Compound  Symmetry  Case  Functional  Remark  Result
amorphous InGaZnO4 of low density (4.75 g/cm³)  -  In atom (bonded to 4 O; 2.13 Å from the defect) at an O vacancy holding one H (charge +1; as H on metal; the missing O was bonded to 2 In and 1 Ga; nearest metals Ga at 1.7 Å, In at 2.1 Å, Zn at 3.3 Å, In at 3.4 Å and In at 3.6 Å)  r2SCAN  not checked against measurements; a learned potential made the glass; includes a lasting rearrangement of the glass; without the cell's charged background, about 0.2 eV higher per unit of positive charge; with the core hole its sign may differ  initial-state In 1s core-level binding energy shift relative to the In average in the defect-free film 0.32 eV; defect-induced initial-state shift in the In 1s binding energy of the same atom 0.40 eV
SnMe(NMe2)3 adsorbed on bare Cu(111)  -  molecular adsorption, coverage 0.67 nm⁻²  vdW-DF2  at best metastable, as a reacted form is lower in r2SCAN+rVV10  closest bonding distance of adsorbate Sn to surface Cu 2.63 Å
beta-Si3N4  P63/m  interstitial Fe, charge 0, spin 1, about S6 symmetry  HSE06  -  total spin-up minus spin-down population of the Fe atoms 2.27 electrons; total spin-up minus spin-down population of the N atoms -0.12 electrons; total spin-up minus spin-down population of the Si atoms -0.15 electrons
bixbyite In2O3  -  indium–oxygen divacancy (VIn–VO), charge -1, on the In site with 6 O at 2.13 to 2.23 Å, atom: In with 5 O at 2.10 to 2.14 Å, 2.4 Å from the defect  r2SCAN  -  net Bader charge on In in the ground state 1.86 e; Δq_Bader(In) relative to the pristine bulk -0.08 e
aqueous species In(C2H3N3)(H2O)5³⁺  -  octahedral, singlet, ligand bound by 1 ring N, protonated at ring N; ligand, in any protonation state: 1,2,3-triazole  ωB97M-V/SMD//B3LYP-D4 with no outer waters  -  In-N(ring) bond order (Wiberg) 0.40; minimum In–water Wiberg bond order 0.31; WBI_max(In–OH₂) 0.33
bare Si(100), with buckled dimers (p(2×2))  -  N atom (bonded to 2 C and Zr; one of 2 alike) of intact adsorbed Zr(NMe2)4, coverage 0.85 per nm²  PBEsol ΔSCF on r2SCAN+rVV10 geometries  its lab check passed, but had no case like this  nitrogen 1s ionisation energy referred to the adsorbate-free surface's vacuum level after calibration against a single measured line 403.15 eV
gas-phase reaction NHCHCHNH → NHCHCN + H2  -  -  PBE0-D3(BJ)  not checked against measurements  reaction enthalpy at 298 K 92.8 kJ/mol; molar reaction entropy at 298 K, 1 bar 130 J/(mol K)
4H-SiC  P63mc  B on C's site next to Cl on C's site, 4H polytype, charge +2, Cs symmetry, local vibrational mode: the only one, mainly a stretch of Si-B  r2SCAN  may lie within the host's longitudinal optical band  ¹¹B→¹⁰B isotope shift of the harmonic frequency for the defect's B atom 31.8 cm⁻¹; Δω_harm (²⁸Si→³⁰Si, one Si at 1.85 Å from defect B) -4.1 cm⁻¹
reaction Cu(P(CH3)3)(acac)* → Cu(P(CH3)3)* + acac* on Al-terminated θ-CuAl2(001)  -  acac: acetylacetonate  optB88-vdW//rev-vdW-DF2  this method puts whole depositions too far uphill; a bond is so stretched that an adsorbate may be little more than its pieces; the surface itself rearranges  reaction energy with each species adsorbed separately -0.63 eV
CO2 adsorbed on AlN(0001), with NH2 on three in four of the top Al atoms and NH3 on the rest  -  coverage 1.00 per nm², intact  ωB97M-V//r2SCAN+rVV10  not checked against measurements; the slab has an unscreened polarization field; at best metastable, as a reacted form is lower in r2SCAN+rVV10  adsorption energy (negative if bound) -0.24 eV
a free-standing (010) film of 6 cation layers cut from polar orthorhombic (Pca21) Hf0.5Zr0.5O2  -  polar axis c, Hf and Zr in alternate planes, with 1 H2O taken up on each face per 27 Å² cell  r2SCAN+rVV10  this method missed its lab check  surface formation energy (mean of both faces, relative to the crystal and free H2O at 0 K) 0.97 J m⁻²; reaction energy per H2O taken up by the bare film (negative if exothermic) -2.040 eV
gas-phase dissociative electron attachment e⁻ + i-C3F7OCH3 → (CF3)2CFOCH2 + H⁻  -  parent molecule: heptafluoroisopropyl methyl ether  PBE0-D3(BJ)//ωB97X-D3(BJ)  not checked against measurements  thermodynamic threshold energy at 0 K 3.50 eV